First-principles data

We ran r2SCAN ΔSCF on r2SCAN+rVV10 geometries on a clean a-HfO2 slab (remark: its lab check passed, but had no case like this; one small patch, and a learned potential made the glass; its calibration, in a metal, may not carry over) and found that its bulk-like Hf 4f7/2 binding energy at about 5 Å depth (vacuum-level reference, calibrated using one measured line) is 21.77 eV.